WCr intermetallic, thin (001)-oriented layer, ≈13-Å-thick layer, film plane {110} in the underlying cubic frame, outermost Cr exchanged for Ti by PBEsol => average nearest-neighbor distance ⟨dNN⟩ 2.588 Å, thickness between the outermost atoms 10.85 Å, substituent–host nearest-neighbor distance in the film 2.601 Å
monoclinic Pt₄CuSn intermetallic (C2/m, monoclinic), (010) facet, 9.4 Å thin film by r2SCAN => average nearest-neighbor distance ⟨dNN⟩ 2.670 Å, height difference between the highest and lowest nuclei in the film 7.647 Å, shortest interatomic distance 2.633 Å
Ta4MoCr (P4/mmm), (110) surface, 6.7 Å film by r2SCAN => average nearest-neighbor distance ⟨dNN⟩ 2.661 Å, height difference between the highest and lowest nuclei in the film 4.497 Å, shortest interatomic distance 2.587 Å
monoclinic hafnium tantalum carbide Hf₅TaC₆ (C2/m, monoclinic), (010) facet, 9.7 Å thin film by r2SCAN => average nearest-neighbor distance ⟨dNN⟩ 2.178 Å, height difference between the highest and lowest nuclei in the film 7.902 Å, shortest interatomic distance 2.106 Å
orthorhombic lead cadmium sulfide Pb₃CdS₄ (Imm2, orthorhombic), (100) facet, 4.1 Å thin film by HSE06 => average nearest-neighbor distance ⟨dNN⟩ 2.565 Å, height difference between the highest and lowest nuclei in the film 4.204 Å, shortest interatomic distance 2.440 Å
orthorhombic barium oxide BaO₃ (Aea2, orthorhombic), (010) facet, 7.1 Å thin film by HSE06 => average nearest-neighbor distance ⟨dNN⟩ 1.727 Å, height difference between the highest and lowest nuclei in the film 5.287 Å, shortest interatomic distance 1.418 Å
Ba3CaMg (Cmcm), (001) surface, 9.3 Å film by r2SCAN => average nearest-neighbor distance ⟨dNN⟩ 3.814 Å, height difference between the highest and lowest nuclei in the film 6.953 Å, shortest interatomic distance 3.569 Å
Ta4SnC2As (P-6m2), (11-20) surface, 6.5 Å film by r2SCAN => average nearest-neighbor distance ⟨dNN⟩ 2.289 Å, height difference between the highest and lowest nuclei in the film 5.735 Å, shortest interatomic distance 2.099 Å
monoclinic In₃Al₂P₄As (C2, monoclinic), (100) facet, 13.6 Å thin film by r2SCAN => average nearest-neighbor distance ⟨dNN⟩ 2.417 Å, height difference between the highest and lowest nuclei in the film 12.76 Å, shortest interatomic distance 2.222 Å
Fe7Si (I4/mmm), (100) surface, 9.8 Å film by PBEsol => average nearest-neighbor distance ⟨dNN⟩ 2.378 Å, height difference between the highest and lowest nuclei in the film 7.950 Å, shortest interatomic distance 2.334 Å
monoclinic CuInSTe (Cc, monoclinic), (010) facet, 4.1 Å thin film by HSE06 => average nearest-neighbor distance ⟨dNN⟩ 2.395 Å, height difference between the highest and lowest nuclei in the film 2.669 Å, shortest interatomic distance 2.223 Å
monoclinic Pd₇Au₃ intermetallic (C2/m, monoclinic), (100) facet, 14.0 Å thin film by r2SCAN => average nearest-neighbor distance ⟨dNN⟩ 2.763 Å, height difference between the highest and lowest nuclei in the film 12.62 Å, shortest interatomic distance 2.722 Å
rhombohedral lead tin selenide PbSnSe₂ (R3̄m, rhombohedral), (112̄0) facet, 10.6 Å thin film by r2SCAN => average nearest-neighbor distance ⟨dNN⟩ 2.846 Å, height difference between the highest and lowest nuclei in the film 8.664 Å, shortest interatomic distance 2.712 Å
YInSnBr6 (P312), (11-20) surface, 3.7 Å film by PBEsol => average nearest-neighbor distance ⟨dNN⟩ 2.703 Å, height difference between the highest and lowest nuclei in the film 3.308 Å, shortest interatomic distance 2.627 Å
monoclinic tantalum tin platinum selenide TaSn₂PtSe₈ (Pm, monoclinic), atomically thin sheet, 2 monolayers by r2SCAN+D3(BJ) => average nearest-neighbor distance ⟨dNN⟩ 2.585 Å, thickness between the outermost atoms 9.463 Å, mean interlayer spacing ⟨d⟩ 6.107 Å
orthorhombic AuAg₄Al intermetallic (Cmmm, orthorhombic), (010) facet, 6.3 Å thin film by r2SCAN => average nearest-neighbor distance ⟨dNN⟩ 2.818 Å, height difference between the highest and lowest nuclei in the film 4.127 Å, shortest interatomic distance 2.818 Å